Q: What does r2SCAN meta-GGA give for an O atom (bonded to 3 In; 3.45 Å from the defect) at an O vacancy (charge 0; the missing O was bonded to 3 In and 1 Zn; nearest metals Zn at 1.6 Å, In at 1.6 Å, In at 2.3 Å, In at 2.5 Å and Ga at 3.6 Å) in amorphous InGaZnO4 (a-InGaZnO4) (remark: such values missed their lab check; a learned potential made the glass)?
A: The ¹⁷O quadrupole coupling constant (C_Q) is 4.97 MHz and the electric-field-gradient (EFG) asymmetry η is 0.40.